When ordered NbMo0.5W0.5PtAl5 in No. 42 is calculated with r²SCAN, the mean distance from W to its 12 nearest neighbours is 2.784 Å.
We ran GGA-PBEsol on Ti2MoWAg6Al6 in Fmmm and found that its mean distance from W to its 12 nearest neighbours is 2.801 Å.